First-principles data

Crystal	Case	Theory	Remark	Result
α-cristobalite SiO2(101) with 4.9 single silanols per nm²	Cl atom (in Cl2H2MoO2; bonded to Mo; accepting 2 H bonds from O) of the adsorbed product of the step O-MoCl3(OH)* + H2O → O-MoCl2(OH)2* + HCl (earlier: MoCl5 binds at O-H and loses Cl as HCl, then H2O replaces the grafted group's Cl with OH, releasing HCl), coverage 0.61 per nm²	r2SCAN on r2SCAN+rVV10 geometries	the product may have lower forms	ground-state partial charge on Cl from Bader analysis -0.62 e; final-state Bader charge of Cl, including the core-hole charge 0.06 e; gain in QTAIM electron population of the adsorbate due to the core hole (exaggerates the charge transfer) 0.17
a-Si<sub>3</sub>N<sub>4</sub> with an areal density of 4.3 per nm² for NH<sub>2</sub> and 4.3 per nm² for NH	reaction [C4H7O2]* + HfCl4 → Cl* + [C4H7O2]HfCl3 at a full inhibitor layer of butanoic acid (bound by nPrCOOH + NH2* → C4H7O2* + NH3; 4.3 per nm²), less one molecule per cell,, 1.16 nm² cell	r2SCAN+rVV10	an unconfirmed saddle; one patch of a glass that a learned potential made; the slab has a lower form	Bader atomic charge of the Si atom taking part in the reaction, at the transition state 3.11 e; Bader atomic charge of the O atom taking part in the reaction, at the transition state -1.32 e; Bader atomic charge of the Hf atom taking part in the reaction, at the transition state 2.53 e; Bader atomic charge of the Cl atom taking part in the reaction, at the transition state -0.65 e